Formula  Symmetry  Functional  Result
Ge1 In1 Se1  #166  r2SCAN+rVV10  band centre from the valence band top (filled shells, Ge 4p) -3.31 eV; electrons per atom (filled shells, Se 4p) 4.5; band centre from the valence band top (filled shells, Se 4p) -3.15 eV
Ac1 K1 Li2 Sb2  #164  r2SCAN+rVV10  band centre from the valence band top (filled shells, Sb 5s) -8.17 eV; electrons per atom (filled shells, Sb 5p) 4.3; band centre from the valence band top (filled shells, Sb 5p) -1.31 eV
Br6 Cr1 In2 Sn1  #2  r2SCAN+U+rVV10  band centre from the valence band top (filled shells, Sn 5s) -5.53 eV; electrons per atom (filled shells, Sn 5p) 1.5; electrons per atom (filled shells, Br 4p) 5.4; band centre from the valence band top (filled shells, Br 4p) -2.73 eV
Rb3PaS4  Cmmm  r2SCAN+rVV10  band centre from the valence band top (filled shells, S 3p) -1.39 eV
RbHgTaBr6  P-31c  r2SCAN+rVV10  band centre from the valence band top (filled shells, Br 4p) -2.96 eV
Ag2 Sn1 Te2  #15  r2SCAN+rVV10  band centre from the valence band top (filled shells, Te 5s) -11.43 eV; electrons per atom (filled shells, Te 5p) 4.5; band centre from the valence band top (filled shells, Te 5p) -2.79 eV
Ce1 Li3 Te3  #148  r2SCAN+rVV10  band centre from the valence band top (filled shells, Te 5p) -2.14 eV
As4 Cd2 Si1  #62  r2SCAN  band centre from the valence band top (filled shells, As 4p) -3.37 eV
Br6 Ce1 Hg1  #162  r2SCAN+rVV10  band centre from the valence band top (filled shells, Br 4p) -1.29 eV
Ag5 Ba2 La1 S6  #12  r2SCAN  band centre from the valence band top (filled shells, La 4f) -1.57 eV; electrons per atom (filled shells, S 3p) 5.1; band centre from the valence band top (filled shells, S 3p) -2.50 eV
Ba1 Li1 Pu1 Te3  #63  r2SCAN+rVV10  band centre from the valence band top (filled shells, Te 5s) -10.29 eV; electrons per atom (filled shells, Te 5p) 4.8; band centre from the valence band top (filled shells, Te 5p) -1.92 eV
Ge1 Na3 Te3  #14  r2SCAN+rVV10  band centre from the valence band top (filled shells, Te 5p) -1.38 eV
Rb3GaSe3  C2/m  r2SCAN+rVV10  band centre from the valence band top (filled shells, Se 4p) -1.03 eV
chalcopyrite LiInTe2  I-42d  r2SCAN+rVV10  band centre from the valence band top (filled shells, Te 5p) -1.62 eV
Bi1 Cl6 Na1 Zn1  #163  r2SCAN+rVV10  band centre from the valence band top (filled shells, Cl 3p) -1.67 eV
Ag1 In1 Te2  #115  r2SCAN+rVV10  band centre from the valence band top (filled shells, Te 5s) -11.33 eV; electrons per atom (filled shells, Te 5p) 4.5; band centre from the valence band top (filled shells, Te 5p) -2.73 eV